[DFT (PBE)] tetragonal strontium zirconium niobium oxide Sr2ZrNbO6 (P4/mmm, tetragonal): mass per unit volume = 5.417 g cm⁻³, average distance from each atom to its closest neighbor = 2.210 Å, lattice parameter a = 5.823 Å, c lattice constant = 4.116 Å, average distance from the Nb site to its 6 nearest neighbors = 2.033 Å
[DFT (r2SCAN)] ThRu2Ge2 (I4/mmm): mass per unit volume = 10.56 g cm⁻³, average distance from each atom to its closest neighbor = 2.611 Å, lattice parameter a = 4.286 Å, c lattice constant = 9.922 Å, average distance from the Ru site to its 4 nearest neighbors = 2.444 Å